| Formula | Space group | Method | Remark | Lowest photon energy with direct absorption coefficient α_dir ≥ 1 μm⁻¹ [eV] | Calculated absorption onset relative to the band gap [eV] | Lowest photon energy with direct absorption coefficient α_dir ≥ 10 μm⁻¹ [eV] | α at 589 nm (direct transitions only) [per μm] | Theoretical maximum power conversion efficiency of a 0.5 μm thick solar cell from direct absorption [%] |
|---|---|---|---|---|---|---|---|---|
| AgNd3SiS7 | P63 | r2SCAN shifted to the HSE06 gap | 4f levels left out | 3.10 | 0.49 | 3.71 | 0.00 | 3.8 |
| HgB4O6F2 | P-1 | r2SCAN shifted to the HSE06 gap | - | 5.16 | 0.20 | 5.77 | 0.00 | 0.0 |
| TcCs5O4Cl2 | Amm2 | r2SCAN+rVV10 shifted to the HSE06 gap | - | 2.80 | 0.09 | 5.69 | 0.00 | 6.5 |
| Sc2MnMgO6 | R-3 | r2SCAN+U shifted to the HSE06 gap | - | 4.38 | 0.39 | 4.55 | 0.00 | 0.0 |
| K2SiO2N2H4 | P21/c | r2SCAN shifted to the HSE06 gap | - | 6.28 | 0.61 | 7.08 | 0.00 | 0.0 |
| V2ZrSrO8 | C2/m | r2SCAN shifted to the HSE06 gap | - | 4.64 | 0.15 | 5.17 | 0.00 | 0.0 |
| ZnLaFrSe3 | Cmcm | r2SCAN+rVV10 shifted to the HSE06 gap | - | 3.14 | 0.16 | 3.70 | 0.00 | 3.3 |
| IrLiCs2Br6 | P-3m1 | r2SCAN+rVV10 shifted to the HSE06 gap | - | 3.30 | 0.26 | 4.48 | 0.00 | 2.2 |
| CrHP2O7·7H2O | P-1 | r2SCAN+U+rVV10 shifted to the HSE06 gap | - | 5.80 | 0.09 | 7.17 | 0.00 | 0.0 |
| HfSr2O4 | Pbam | r2SCAN shifted to the HSE06 gap | - | 5.29 | 0.29 | 6.26 | 0.00 | 0.0 |
| CsNaZrS3 | Cmcm | r2SCAN+rVV10 shifted to the HSE06 gap | - | 2.89 | 0.17 | 3.16 | 0.00 | 5.6 |
| KLaZrO4 | P-421m | r2SCAN shifted to the HSE06 gap | - | 5.43 | 0.21 | 6.40 | 0.00 | 0.0 |
| InPO4·H2O | P-1 | r2SCAN shifted to the HSE06 gap | - | 6.39 | 0.86 | 7.18 | 0.00 | 0.0 |
| AgRb2BrF8 | Immm | r2SCAN shifted to the HSE06 gap | - | 4.72 | 1.87 | 4.79 | 0.00 | 0.1 |
| Ca4BiO13P3 | P21/m | r2SCAN shifted to the HSE06 gap | - | 5.65 | 0.34 | 5.78 | 0.00 | 0.0 |
| LaNa2KBr6 | R3 | r2SCAN+rVV10 shifted to the HSE06 gap | - | 5.86 | 0.05 | 5.92 | 0.00 | 0.0 |
| Au2SrF8 | Pnnm | r2SCAN shifted to the HSE06 gap | - | 4.84 | 0.10 | 6.74 | 0.00 | 0.0 |
| K2ZnSbS4H | P-1 | r2SCAN shifted to the HSE06 gap | - | 3.85 | 0.16 | 4.04 | 0.00 | 0.2 |
| SnAl2Ga3La3O14 | P321 | r2SCAN shifted to the HSE06 gap | - | 5.74 | 0.21 | 6.26 | 0.00 | 0.0 |
| C20H20Br4I2N4 | P-1 | r2SCAN+rVV10 shifted to the HSE06 gap | - | 3.24 | 0.09 | 4.66 | 0.00 | 1.3 |
| PdK3H5 | P4/mbm | r2SCAN shifted to the HSE06 gap | - | 4.18 | 0.05 | 4.73 | 0.00 | 0.0 |
| LaNpO6H2 | P-1 | r2SCAN shifted to the HSE06 gap | - | 3.48 | 0.23 | 4.34 | 0.00 | 1.2 |
| Y2Cs2SeS3 | P3m1 | r2SCAN+rVV10 shifted to the HSE06 gap | - | 3.52 | 0.78 | 3.78 | 0.00 | 0.9 |
| C9H27Ge4 | R-3 | r2SCAN+rVV10 shifted to the HSE06 gap | - | 5.17 | 0.04 | 5.46 | 0.00 | 0.0 |
| CoSb2O3Br2 | P-1 | r2SCAN+U+rVV10 shifted to the HSE06 gap | - | 3.72 | 0.23 | 3.95 | 0.00 | 0.6 |
| NiBrCl | Pmn21 | r2SCAN+U+rVV10 shifted to the HSE06 gap | - | 3.91 | 0.31 | 4.11 | 0.00 | 0.2 |
| SiP2O7 | P63/m | r2SCAN shifted to the HSE06 gap | - | 9.02 | 0.82 | 10.02 | 0.00 | 0.0 |
| Nb2Bi2SrO9 | Cmc21 | r2SCAN shifted to the HSE06 gap | - | 4.29 | 0.65 | 4.67 | 0.00 | 0.0 |
| C13H19ClGeN2 | P-1 | r2SCAN+rVV10 shifted to the HSE06 gap | - | 2.87 | 0.01 | 2.93 | 0.00 | 6.1 |
| FeLiSi2O6 | C2/c | r2SCAN+U shifted to the HSE06 gap | - | 4.13 | 0.11 | 4.56 | 0.00 | 0.0 |
| CrScSr3O6 | R-3c | r2SCAN+U shifted to the HSE06 gap | - | 4.66 | 0.01 | 4.73 | 0.00 | 0.0 |
| VZnLiO4 | Imma | r2SCAN shifted to the HSE06 gap | - | 4.33 | 0.07 | 4.67 | 0.00 | 0.0 |